First-principles data

Within binary-encounter-Bethe (BEB) theory on Hartree-Fock orbitals with an ωB97M-V threshold, gaseous CoOBr (name: bromooxocobalt) (remark: not checked against measurements; its ionization threshold is unsure; Hartree-Fock's electronic state may differ from DFT's) is found to have an electron-impact ionization rate coefficient (Maxwellian electrons, kT = 2 eV) of 2e-16 m³/s, an electron-impact ionization rate coefficient (Maxwellian electrons, kT = 3 eV) of 1.7e-15 m³/s, an electron-impact ionization rate coefficient (Maxwellian electrons, kT = 5 eV) of 1.1e-14 m³/s and an electron-impact ionization rate coefficient (Maxwellian electrons, kT = 10 eV) of 5.7e-14 m³/s. Within binary-encounter-Bethe (BEB) theory on Hartree-Fock orbitals with an ωB97M-V threshold, gaseous SiF4 (name: silicon tetrafluoride) (remark: not checked against measurements; its ionization threshold is unsure) is found to have an electron-impact ionization rate coefficient (Maxwellian electrons, kT = 2 eV) of 6e-18 m³/s, an electron-impact ionization rate coefficient (Maxwellian electrons, kT = 3 eV) of 1.3e-16 m³/s, an electron-impact ionization rate coefficient (Maxwellian electrons, kT = 5 eV) of 2e-15 m³/s and an electron-impact ionization rate coefficient (Maxwellian electrons, kT = 10 eV) of 1.9e-14 m³/s. gaseous Hf(OEt)2 (name: diethoxohafnium) was studied in binary-encounter-Bethe (BEB) theory on Hartree-Fock orbitals with an ωB97M-V threshold (remark: not checked against measurements; Hartree-Fock's electronic state may differ from DFT's), where its electron-impact ionization rate coefficient (Maxwellian electrons, kT = 2 eV) equals 2e-15 m³/s, its electron-impact ionization rate coefficient (Maxwellian electrons, kT = 3 eV) equals 8.8e-15 m³/s, its electron-impact ionization rate coefficient (Maxwellian electrons, kT = 5 eV) equals 3.6e-14 m³/s and its electron-impact ionization rate coefficient (Maxwellian electrons, kT = 10 eV) equals 1.5e-13 m³/s. gaseous SnH2Cl2 (name: dichlorodihydridotin) was studied in binary-encounter-Bethe (BEB) theory on Hartree-Fock orbitals with an ωB97M-V threshold (remark: not checked against measurements), where its electron-impact ionization rate coefficient (Maxwellian electrons, kT = 2 eV) equals 1.7e-16 m³/s, its electron-impact ionization rate coefficient (Maxwellian electrons, kT = 3 eV) equals 1.8e-15 m³/s, its electron-impact ionization rate coefficient (Maxwellian electrons, kT = 5 eV) equals 1.3e-14 m³/s and its electron-impact ionization rate coefficient (Maxwellian electrons, kT = 10 eV) equals 7.4e-14 m³/s. gaseous TaCl2Br2 (name: dibromodichlorotantalum) was studied in binary-encounter-Bethe (BEB) theory on Hartree-Fock orbitals with an ωB97M-V threshold (remark: not checked against measurements; Hartree-Fock's electronic state may differ from DFT's), where its electron-impact ionization rate coefficient (Maxwellian electrons, kT = 2 eV) equals 4.9e-16 m³/s, its electron-impact ionization rate coefficient (Maxwellian electrons, kT = 3 eV) equals 3.7e-15 m³/s, its electron-impact ionization rate coefficient (Maxwellian electrons, kT = 5 eV) equals 2.4e-14 m³/s and its electron-impact ionization rate coefficient (Maxwellian electrons, kT = 10 eV) equals 1.3e-13 m³/s. Within binary-encounter-Bethe (BEB) theory on Hartree-Fock orbitals with an ωB97M-V threshold, gaseous IrH(CO)2 (name: dicarbonylhydridoiridium) (remark: not checked against measurements; Hartree-Fock's electronic state may differ from DFT's) is found to have an electron-impact ionization rate coefficient (Maxwellian electrons, kT = 2 eV) of 4.6e-16 m³/s, an electron-impact ionization rate coefficient (Maxwellian electrons, kT = 3 eV) of 3.1e-15 m³/s, an electron-impact ionization rate coefficient (Maxwellian electrons, kT = 5 eV) of 1.7e-14 m³/s and an electron-impact ionization rate coefficient (Maxwellian electrons, kT = 10 eV) of 8.2e-14 m³/s. Within binary-encounter-Bethe (BEB) theory on Hartree-Fock orbitals with an ωB97M-V threshold, gaseous TiCl(OH)3 (name: chlorotrihydroxotitanium) (remark: not checked against measurements; Hartree-Fock's electronic state may differ from DFT's) is found to have an electron-impact ionization rate coefficient (Maxwellian electrons, kT = 2 eV) of 1.6e-16 m³/s, an electron-impact ionization rate coefficient (Maxwellian electrons, kT = 3 eV) of 1.6e-15 m³/s, an electron-impact ionization rate coefficient (Maxwellian electrons, kT = 5 eV) of 1.2e-14 m³/s and an electron-impact ionization rate coefficient (Maxwellian electrons, kT = 10 eV) of 6.9e-14 m³/s. gaseous SnEt2 (name: diethyltin) was studied in binary-encounter-Bethe (BEB) theory on Hartree-Fock orbitals with an ωB97M-V threshold (remark: not checked against measurements), where its electron-impact ionization rate coefficient (Maxwellian electrons, kT = 2 eV) equals 1e-15 m³/s, its electron-impact ionization rate coefficient (Maxwellian electrons, kT = 3 eV) equals 5.8e-15 m³/s, its electron-impact ionization rate coefficient (Maxwellian electrons, kT = 5 eV) equals 2.9e-14 m³/s and its electron-impact ionization rate coefficient (Maxwellian electrons, kT = 10 eV) equals 1.3e-13 m³/s. Within binary-encounter-Bethe (BEB) theory on Hartree-Fock orbitals with an ωB97M-V threshold, gaseous TaF(NH2) (name: amidofluorotantalum) (remark: not checked against measurements; Hartree-Fock's electronic state may differ from DFT's; a ground state's spin is unsure) is found to have an electron-impact ionization rate coefficient (Maxwellian electrons, kT = 2 eV) of 7.4e-16 m³/s, an electron-impact ionization rate coefficient (Maxwellian electrons, kT = 3 eV) of 3.9e-15 m³/s, an electron-impact ionization rate coefficient (Maxwellian electrons, kT = 5 eV) of 1.8e-14 m³/s and an electron-impact ionization rate coefficient (Maxwellian electrons, kT = 10 eV) of 7.1e-14 m³/s. Within binary-encounter-Bethe (BEB) theory on Hartree-Fock orbitals with an ωB97M-V threshold, gaseous Si2Me6 (name: hexamethyldisilane) (remark: not checked against measurements) is found to have an electron-impact ionization rate coefficient (Maxwellian electrons, kT = 2 eV) of 6e-16 m³/s, an electron-impact ionization rate coefficient (Maxwellian electrons, kT = 3 eV) of 4.7e-15 m³/s, an electron-impact ionization rate coefficient (Maxwellian electrons, kT = 5 eV) of 3.1e-14 m³/s and an electron-impact ionization rate coefficient (Maxwellian electrons, kT = 10 eV) of 1.7e-13 m³/s. gaseous AsCl (name: arsenic monochloride) was studied in binary-encounter-Bethe (BEB) theory on Hartree-Fock orbitals with an ωB97M-V threshold (remark: not checked against measurements), where its electron-impact ionization rate coefficient (Maxwellian electrons, kT = 2 eV) equals 3.7e-16 m³/s, its electron-impact ionization rate coefficient (Maxwellian electrons, kT = 3 eV) equals 2.5e-15 m³/s, its electron-impact ionization rate coefficient (Maxwellian electrons, kT = 5 eV) equals 1.4e-14 m³/s and its electron-impact ionization rate coefficient (Maxwellian electrons, kT = 10 eV) equals 6.1e-14 m³/s. gaseous WCl3Br (name: bromotrichlorotungsten) was studied in binary-encounter-Bethe (BEB) theory on Hartree-Fock orbitals with an ωB97M-V threshold (remark: not checked against measurements; Hartree-Fock's electronic state may differ from DFT's), where its electron-impact ionization rate coefficient (Maxwellian electrons, kT = 2 eV) equals 4.5e-16 m³/s, its electron-impact ionization rate coefficient (Maxwellian electrons, kT = 3 eV) equals 3.4e-15 m³/s, its electron-impact ionization rate coefficient (Maxwellian electrons, kT = 5 eV) equals 2.3e-14 m³/s and its electron-impact ionization rate coefficient (Maxwellian electrons, kT = 10 eV) equals 1.2e-13 m³/s. Within binary-encounter-Bethe (BEB) theory on Hartree-Fock orbitals with an ωB97M-V threshold, gaseous HfCl(NMe2)2 (name: chlorobis(dimethylamido)hafnium) (remark: not checked against measurements; Hartree-Fock's electronic state may differ from DFT's) is found to have an electron-impact ionization rate coefficient (Maxwellian electrons, kT = 2 eV) of 1.4e-15 m³/s, an electron-impact ionization rate coefficient (Maxwellian electrons, kT = 3 eV) of 7.3e-15 m³/s, an electron-impact ionization rate coefficient (Maxwellian electrons, kT = 5 eV) of 3.7e-14 m³/s and an electron-impact ionization rate coefficient (Maxwellian electrons, kT = 10 eV) of 1.7e-13 m³/s. gaseous SO(OH)2 (name: sulfurous acid) was studied in binary-encounter-Bethe (BEB) theory on Hartree-Fock orbitals with an ωB97M-V threshold (remark: not checked against measurements), where its electron-impact ionization rate coefficient (Maxwellian electrons, kT = 2 eV) equals 6.1e-17 m³/s, its electron-impact ionization rate coefficient (Maxwellian electrons, kT = 3 eV) equals 6.5e-16 m³/s, its electron-impact ionization rate coefficient (Maxwellian electrons, kT = 5 eV) equals 5.4e-15 m³/s and its electron-impact ionization rate coefficient (Maxwellian electrons, kT = 10 eV) equals 3.6e-14 m³/s. Within binary-encounter-Bethe (BEB) theory on Hartree-Fock orbitals with an ωB97M-V threshold, gaseous cod (name: 1,5-cyclooctadiene) (remark: not checked against measurements) is found to have an electron-impact ionization rate coefficient (Maxwellian electrons, kT = 2 eV) of 5.4e-16 m³/s, an electron-impact ionization rate coefficient (Maxwellian electrons, kT = 3 eV) of 4e-15 m³/s, an electron-impact ionization rate coefficient (Maxwellian electrons, kT = 5 eV) of 2.5e-14 m³/s and an electron-impact ionization rate coefficient (Maxwellian electrons, kT = 10 eV) of 1.3e-13 m³/s. gaseous ZnF(OH) (name: fluoro(hydroxo)zinc) was studied in binary-encounter-Bethe (BEB) theory on Hartree-Fock orbitals with an ωB97M-V threshold (remark: not checked against measurements), where its electron-impact ionization rate coefficient (Maxwellian electrons, kT = 2 eV) equals 3.9e-17 m³/s, its electron-impact ionization rate coefficient (Maxwellian electrons, kT = 3 eV) equals 4.4e-16 m³/s, its electron-impact ionization rate coefficient (Maxwellian electrons, kT = 5 eV) equals 3.9e-15 m³/s and its electron-impact ionization rate coefficient (Maxwellian electrons, kT = 10 eV) equals 2.6e-14 m³/s.